According to HSEsol, Zn(Hg) in Cu2HgO4 (copper mercury oxide) (I4_1/a) (1 of 4 replaced) has a calculated widest gap near the Fermi level of 1.697 eV and a calculated gap between filled and empty levels of 1.697 eV. At the vdW-DF3-opt2 level, ordered Mg0.5Zn0.5S (I-42d) shows a calculated widest gap near the Fermi level of 2.628 eV and a calculated gap between filled and empty levels of 2.628 eV. At the HSE06 level, Fe2Ge3 (iron germanide) (P-4c2) shows a calculated widest gap near the Fermi level of 0.657 eV and a calculated gap between filled and empty levels of 0.657 eV. According to WC, Mg3Zn3S4Se2 (P3m1) has a calculated widest gap near the Fermi level of 1.851 eV and a calculated gap between filled and empty levels of 1.851 eV. According to HSE06, Br(Se) (site 3 of 4) in W2RuSe4 (tungsten ruthenium selenide) (P-1) (1 of 16 replaced) has a calculated widest gap near the Fermi level of 0.975 eV and a calculated gap between filled and empty levels of 0.000 eV. At the HSE06 level, C(B) (5-fold site) in CsB3H8 (Cmcm) (1 of 18 replaced) shows a calculated widest gap near the Fermi level of 2.648 eV, a calculated gap between filled and empty levels of 2.648 eV, a net spin moment of the cell of 1 μB and a largest spin moment on one atom of 0.083 μB. At the DD-PBE0 level, Te(Br) in BeCu2Br4 (beryllium copper bromide) (I-42m) (1 of 20 replaced) shows a calculated widest gap near the Fermi level of 2.180 eV, a calculated gap between filled and empty levels of 1.854 eV, a net spin moment of the cell of 1 μB and a largest spin moment on one atom of 0.297 μB. According to HSEsol, Bi(Zr) in baddeleyite (ZrO2) (1 of 16 replaced) has a calculated widest gap near the Fermi level of 2.669 eV, a calculated gap between filled and empty levels of 0.994 eV, a net spin moment of the cell of 1 μB and a largest spin moment on one atom of 0.177 μB. Measurements on undoped ZrO2 (monoclinic, P21/c) find a band gap of 5.83 eV (direct). According to PBEsol, neutral He(i) in La3MnGaSe7 (lanthanum manganese gallium selenide) (P6_3) (periodic cell with 24 atoms) (remark: not the ground state) has a calculated widest gap near the Fermi level of 0.238 eV and a calculated gap between filled and empty levels of 0.238 eV. According to HSE06, neutral V(P) in Ga7P2As5 (I-4m2) (periodic cell with 28 atoms) has a calculated widest gap near the Fermi level of 0.325 eV and a calculated gap between filled and empty levels of 0.000 eV. According to HSE06, Cl(Br) (site 1 of 5) in CsHf2Br9 (cesium hafnium bromide) (P2/c) (Cl doping level: 5.56%) has a calculated widest gap near the Fermi level of 4.321 eV and a calculated gap between filled and empty levels of 4.321 eV. According to DD-r2SCANH, Pd(Ge) in ZnGeO3 (Pnma) (1 of 8 replaced) has a calculated widest gap near the Fermi level of 4.317 eV and a calculated gap between filled and empty levels of 4.317 eV.